Simulation summary

1. Pt6AgSn in P4/mmm: r2SCAN meta-GGA volume 16 Å³/atom
2. Rb2KGaBi2 in Ibam: r²SCAN+rVV10 volume 41 Å³/atom